We ran DFT (r2SCAN) on rhombohedral Ba4La2Ti3Nb2O18 in R-3m and found that its formation energy from the elements is -3.4 eV per atom.
When orthorhombic BaLaAgS3 in Pnma is calculated with r2SCAN+rVV10, the bulk modulus is 49 GPa.
When orthorhombic Ho3Pd2Ga9 in Immm is calculated with DFT (r2SCAN) (remark: metallic, and in good metals electrons carry most of the heat), the Pugh's ratio B/G is 1.91, the longitudinal speed of sound is 4.36 km/s, the transverse wave speed cT is 2.42 km/s, the average speed of sound is 2.70 km/s, the θ_Debye is 308 K and the glass limit of κ_lat is 0.75 W/m·K.
When Ba4Au3 in C2/m is calculated with DFT (r2SCAN), the elastic stiffness C11 is 33.4 GPa, the elastic stiffness C12 is 14.6 GPa, the elastic stiffness C13 is 14.1 GPa, the elastic stiffness C22 is 34.9 GPa, the elastic stiffness C23 is 16.9 GPa and the elastic stiffness C33 is 29.7 GPa.